First-principles data

- pristine W(110) compared to a-SiO₂ with a surface OH density of 4.1 per nm², initial uptake of (cyclopentadienyl)tris(dimethylamido)hafnium after the inhibitor benzaldehyde (100 Pa; a layer with a one-molecule gap in each cell wherever it stays), p_precursor = 10 Pa: transition-state theory on optB88-vdW//r²SCAN+rVV10 (no better than guessing on published processes) (remark: r2SCAN+rVV10 missed its lab check on sticking probabilities; first steps on ideal surfaces, not a film's selectivity; one patch of a glass that a learned potential made; the slab has a lower form; this approach missed its lab check on selectivity; uptake on W(110) may be too high) log10(R_W(110)/R_SiO₂) for uptake at 150 °C 0.0, log10(R_W(110)/R_SiO₂) for uptake at 250 °C 0.0, log10(R_W(110)/R_SiO₂) for uptake at 350 °C 0.0